Simulation summary

We ran r2SCAN on Ta segregated to the (21-31) twin boundary of hcp Ru (solute on the roomiest Ru site, 0.93 nm² of boundary per solute atom) (remark: this method missed its lab check) and found that its solute segregation energy, referenced to a substitutional site in bulk Ru (negative values favour segregation) is -0.58 eV.